tetragonal FeGeMoO₆ (No. 102) by r²SCAN+U => separation of the two highest valence bands in the VBM spin channel 0.00 eV